Computed values

Formula, Symmetry, Case, Theory, Remark, Formation enthalpy [eV]
CaMnRhP2, I-4m2, "neutral O interstitial, 25-atom cell, from the pure elements", HSE06, doubtful: it includes the strain energy of another functional's geometry, -1.7
AuTa3, "P4/mmm, no. 123", "neutral Au vacancy, 32-atom supercell, Ta-rich conditions", MACE-MPA-0 (machine-learned potential), -, 2.2
RuMoV2, "P4/mmm, no. 123", "neutral vanadium vacancy, 32-atom cell, μi = μi(pure element)", SevenNet-0 (machine-learned potential), -, 2.1
Pd3MgSr2Ge4, "P-4m2, no. 115", "neutral Ge vacancy (site 1 of 3), 30-atom cell, μi = μi(pure element)", HSE06, doubtful: it includes the strain energy of another functional's geometry, 1.0
NiCo3P4, "Pm, no. 6", "neutral Ni vacancy, 32-atom cell, μi = μi(pure element)", r2SCAN, -, 1.1
Y7Pt3, P63mc, "neutral H interstitial, 40-atom cell, Pt-rich", HSE06, doubtful: it includes the strain energy of another functional's geometry, -1.3
L21 InAu2Er, -, "neutral In vacancy, 32-atom cell, μi = μi(pure element)", PBEsol, -, 1.9
TlNaRb2F6, "Fm-3m, no. 225", "neutral Tl on the Rb site, 40-atom cell, μi = μi(pure element)", r2SCAN+D3(BJ), -, 2.4
TaYGe, "I4/mmm, no. 139", "neutral Ta vacancy, 30-atom cell, μi = μi(pure element)", r2SCAN+SOC, doubtful: it includes the strain energy of another functional's geometry, 2.1
ZrHf3S5Te3, "Pm, no. 6", "neutral Te vacancy (next to 1 Hf and 2 Zr), 24-atom cell, μi = μi(pure element)", r2SCAN+D3(BJ), -, 2.9
Co4WNb, "P-3m1, no. 164", "neutral W on the Nb site, 36-atom cell, μi = μi(pure element)", r2SCAN+rVV10, doubtful: it includes the strain energy of another functional's geometry, 0.5
BiSn3Ag4Ba2, "P-4m2, no. 115", "neutral Ba on the Ag site (site 2 of 3), 30-atom cell, μi = μi(pure element)", PET-OMAD-S (machine-learned potential), -, 1.0
SnFeRuZr, "F-43m, no. 216", "neutral Sn vacancy, 32-atom cell, μi = μi(pure element)", MS0, doubtful: it includes the strain energy of another functional's geometry, 5.6
1T-PtSe2, -, "neutral Pt self-interstitial, 27-atom supercell, Se-rich conditions", SevenNet-l3i5 (machine-learned potential), doubtful: it includes the strain energy of another functional's geometry, 2.4
AgPt2S3, "P-3m1, no. 164", "neutral Pt on the Ag site, 36-atom cell, μi = μi(pure element)", OFR2, doubtful: it includes the strain energy of another functional's geometry, 1.3
Sn7Ge7Si2, "P3m1, no. 156", "neutral Ge vacancy (site 3 of 7), 48-atom cell, μi = μi(pure element)", LDA, doubtful: it includes the strain energy of another functional's geometry, 2.0